DFT results

Task: estimate the DFT-PBE result for monoclinic Sr2AlTaO6 (C2/m) ([010] axis strained uniaxially by -1.5%) (remark: doubtful).
Answer: energy relative to the unstrained cell 2.422 meV/atom and uniaxial stress, positive in tension -4.269 GPa

Task: estimate the MACE-MPA-0 (machine-learned potential) result for tetragonal CdCoO2 (P-4m2) ([110] axis strained uniaxially by +0.5%).
Answer: energy relative to the unstrained cell 0.042 meV/atom and uniaxial stress, positive in tension 0.192 GPa

Q: What does PET-OMAD-S (machine-learned potential) give for C3Si (P-4m2) (-2% biaxial strain in the (001) plane)?
A: The energy relative to the unstrained cell is 12.04 meV/atom and the mean in-plane stress, positive in tension is -12.78 GPa.

Q: What does DFT-PBE give for rhombohedral In3GaO6 (R3) (applied [11-20]–[0001] shear of +4.5%)?
A: The energy relative to the unstrained cell is 4.595 meV/atom and the shear stress is 2.615 GPa.

Q: What does GFN1-xTB (tight binding) give for rhombohedral Ti3VWC5 (R3m) (applied [0001]–[1-100] shear of +4.5%)?
A: The energy relative to the unstrained cell is 9.780 meV/atom and the shear stress is 7.448 GPa.

Task: estimate the Stillinger-Weber (force field) result for Zn2SeTe (P3m1) (+1% uniaxial strain along [0001]).
Answer: energy relative to the unstrained cell 0.748 meV/atom and uniaxial stress, positive in tension 0.938 GPa

Q: What does DFT-PBEsol give for monoclinic Rb2GeS3 (C2/m) ((001) in-plane biaxial strain of +1.5%)?
A: The energy relative to the unstrained cell is 0.781 meV/atom and the mean in-plane stress, positive in tension is 0.456 GPa.

Task: estimate the SevenNet-l3i5 (machine-learned potential) result for Al2PAs (R3m) (+1% biaxial strain in the (0001) plane, other dimensions held).
Answer: energy relative to the unstrained cell 2.507 meV/atom and mean in-plane stress, positive in tension 1.801 GPa

Task: estimate the DFT-PBEsol result for perovskite-type RbNbO3 (Amm2) (+1% biaxial strain in the (001) plane).
Answer: energy relative to the unstrained cell 2.422 meV/atom and mean in-plane stress, positive in tension 3.119 GPa

Task: estimate the DFT-PBE result for a 2D form of HfZrO3Te (uniaxially strained by +2% along a shortest lattice vector).
Answer: energy relative to the unstrained cell 3.504 meV/atom and uniaxial stress, positive in tension 2.642 N/m

Task: estimate the rigid-ion Morse (force field) result for orthorhombic MgZrTiO5 (Amm2) (applied [100]–[010] shear of +1.5%).
Answer: energy relative to the unstrained cell 0.647 meV/atom and shear stress 1.081 GPa

Q: What does SevenNet-0 (machine-learned potential) give for olivine-type LiCoPO4 ([010] axis strained uniaxially by +3%)?
A: The energy relative to the unstrained cell is 2.682 meV/atom and the uniaxial stress, positive in tension is 2.753 GPa.